Simulation summary

At the ωB97M-V//ωB97X-D3(BJ) level, the gas-phase dissociation Hf(CH2SiMe3)Cl3⁺ (rearranged) → Hf(CH2SiMe3)Cl2 + Cl⁺ (remark: not checked against measurements) shows a dissociation energy (T = 0 K) of 9.40 eV.
At the ωB97M-V//ωB97X-D3(BJ) level, the gas-phase dissociation ZnMe(CF3)⁺ → Zn(CF3) + CH3⁺ (remark: not checked against measurements) shows a dissociation energy (T = 0 K) of 3.16 eV.
At the ωB97M-V//ωB97X-D3(BJ) level, the gas-phase dissociation Fe(CO)3(NMe3)⁻ → Fe(CO)3⁻ + NMe3 (remark: not checked against measurements; spin-contaminated; a ground state's spin is unsure) shows a dissociation energy (T = 0 K) of 0.52 eV.
According to ωB97M-V//ωB97X-D3(BJ), the gas-phase dissociation TiF4(py)⁺ (in loosely held pieces) → TiF4⁺ + pyridine (py: pyridine) (remark: not checked against measurements) has a dissociation energy (T = 0 K) of 5.44 eV.
According to ωB97M-V//ωB97X-D3(BJ), the gas-phase dissociation Mo(CNMe)⁺ → Mo⁺ + CNMe (CNMe: methyl isocyanide) (remark: not checked against measurements) has a dissociation energy (T = 0 K) of 2.28 eV.
At the ωB97M-V//ωB97X-D3(BJ) level, the gas-phase dissociation tBuI⁺ → tBu⁺ + I (parent molecule: tert-butyl iodide) (remark: not checked against measurements) shows a dissociation energy (T = 0 K) of 0.07 eV.
At the ωB97M-V//ωB97X-D3(BJ) level, the gas-phase dissociation SnEt3Cl⁺ → SnEt3 + Cl⁺ (remark: not checked against measurements) shows a dissociation energy (T = 0 K) of 8.85 eV.
According to ωB97M-V//ωB97X-D3(BJ), gas-phase fragmentation of the TaHCl₃⁻ anion to TaCl₃⁻ and atomic hydrogen (remark: not checked against measurements; a ground state's spin is unsure) has a dissociation energy (T = 0 K) of 3.24 eV.
At the ωB97M-V//ωB97X-D3(BJ) level, the gas-phase dissociation SnEtCl⁻ → SnCl⁻ + C2H5 (remark: not checked against measurements) shows a dissociation energy (T = 0 K) of 2.08 eV.
At the ωB97M-V//ωB97X-D3(BJ) level, gas-phase fragmentation of the FeH₂(CO)⁻ anion to FeH(CO)⁻ and atomic hydrogen (remark: not checked against measurements; spin-contaminated) shows a dissociation energy (T = 0 K) of 2.75 eV.
According to ωB97M-V//ωB97X-D3(BJ), the gas-phase dissociation WF5(NCO)⁺ → WF5 + NCO⁺ (remark: not checked against measurements) has a dissociation energy (T = 0 K) of 3.97 eV.
According to ωB97M-V//ωB97X-D3(BJ), the gas-phase dissociation ZrCp2Cl2⁺ → ZrCpCl2⁺ + Cp (remark: not checked against measurements) has a dissociation energy (T = 0 K) of 2.20 eV.
At the ωB97M-V//ωB97X-D3(BJ) level, the gas-phase dissociation BiF5⁻ → BiF4 + F⁻ (remark: not checked against measurements; unsure, as CCSD(T) disagrees) shows a dissociation energy (T = 0 K) of 3.89 eV.
At the ωB97M-V//ωB97X-D3(BJ) level, the dissociation of BCl(NH₂)⁺ into BCl⁺ and NH₂ in the gas phase (remark: not checked against measurements) shows a dissociation energy (T = 0 K) of 7.23 eV.
According to ωB97M-V//ωB97X-D3(BJ), the gas-phase dissociation BCl2(NEt2)⁻ → BCl(NEt2) + Cl⁻ (remark: not checked against measurements; the ion is at best metastable; a dipole-bound anion wouldn't show in this basis) has a dissociation energy (T = 0 K) of 0.93 eV.
According to ωB97M-V//ωB97X-D3(BJ), the dissociation of gaseous BHI⁺ into BH and I⁺ (remark: not checked against measurements) has a dissociation energy (T = 0 K) of 5.77 eV.
At the ωB97M-V//ωB97X-D3(BJ) level, Cl loss from MoF₂Cl₂⁺ to give MoF₂Cl⁺ in the gas phase (remark: not checked against measurements) shows a dissociation energy (T = 0 K) of 3.36 eV.
At the ωB97M-V//ωB97X-D3(BJ) level, the dissociation of gaseous CrOBr⁺ into CrO and Br⁺ (remark: not checked against measurements; a ground state's spin is unsure) shows a dissociation energy (T = 0 K) of 6.17 eV.
According to ωB97M-V//ωB97X-D3(BJ), the gas-phase dissociation Co(O2CH)⁻ (rearranged) → Co + O2CH⁻ (remark: not checked against measurements) has a dissociation energy (T = 0 K) of 1.90 eV.
According to ωB97M-V//ωB97X-D3(BJ), the gas-phase dissociation IrMe(CO)⁺ → IrMe + CO⁺ (remark: not checked against measurements; includes a large, rough spin-orbit shift) has a dissociation energy (T = 0 K) of 8.31 eV.
At the ωB97M-V//ωB97X-D3(BJ) level, the gas-phase dissociation GaMe2⁺ → GaMe⁺ + CH3 (remark: not checked against measurements) shows a dissociation energy (T = 0 K) of 3.30 eV.
According to ωB97M-V//ωB97X-D3(BJ), the gas-phase dissociation Cu(dmap)⁻ → Cu + dmap⁻ (dmap: 1-dimethylamino-2-propoxo) (remark: not checked against measurements) has a dissociation energy (T = 0 K) of 1.70 eV.
According to ωB97M-V//ωB97X-D3(BJ), the gas-phase dissociation SiH3CH2SiH2Me⁺ → SiH3CH2SiHCH3 + H⁺ (parent molecule: 1,3-disilabutane) (remark: not checked against measurements) has a dissociation energy (T = 0 K) of 7.81 eV.
At the ωB97M-V//ωB97X-D3(BJ) level, the dissociation of AlCl₂(OH)⁺ into AlCl₂⁺ and OH in the gas phase (remark: not checked against measurements) shows a dissociation energy (T = 0 K) of 1.99 eV.
At the ωB97M-V//ωB97X-D3(BJ) level, gas-phase fragmentation of the VCl₃(NCO)⁻ anion to VCl₂(NCO)⁻ and atomic chlorine (remark: not checked against measurements; far from the other functionals) shows a dissociation energy (T = 0 K) of 4.09 eV.
According to ωB97M-V//ωB97X-D3(BJ), the gas-phase dissociation of the weakly bound complex CF₃OCHF₂⁻ into CHF₂OCF₂ and F⁻ (parent molecule: difluoromethyl trifluoromethyl ether) (remark: not checked against measurements) has a dissociation energy (T = 0 K) of 2.59 eV.
According to ωB97M-V//ωB97X-D3(BJ), the dissociation of gaseous ICN⁺ into CI and N⁺ (parent molecule: cyanogen iodide) (remark: not checked against measurements) has a dissociation energy (T = 0 K) of 12.18 eV.
According to ωB97M-V//ωB97X-D3(BJ), the gas-phase dissociation InBr3(NCMe)⁻ (in loosely held pieces) → InBr2(NCMe) + Br⁻ (NCMe: acetonitrile) (remark: not checked against measurements) has a dissociation energy (T = 0 K) of 2.19 eV.
At the ωB97M-V//ωB97X-D3(BJ) level, the dissociation of gaseous WF₃⁺ into WF₂ and F⁺ (remark: not checked against measurements; includes a large, rough spin-orbit shift; a ground state's spin is unsure; spin-contaminated) shows a dissociation energy (T = 0 K) of 14.16 eV.
According to ωB97M-V//ωB97X-D3(BJ), the gas-phase dissociation SiH2(vinyl)⁻ → SiH2 + C2H3⁻ (remark: not checked against measurements) has a dissociation energy (T = 0 K) of 3.76 eV.
According to ωB97M-V//ωB97X-D3(BJ), the gas-phase dissociation Rh(acac)2⁻ → Rh(acac)⁻ + acac (acac: acetylacetonato) (remark: not checked against measurements; a ground state's spin is unsure; spin-contaminated) has a dissociation energy (T = 0 K) of 4.84 eV.
At the ωB97M-V//ωB97X-D3(BJ) level, the dissociation of CN⁻ into N and C⁻ in the gas phase (parent molecule: cyano radical) (remark: not checked against measurements; may be wrong, to judge by measurements) shows a dissociation energy (T = 0 K) of 10.33 eV.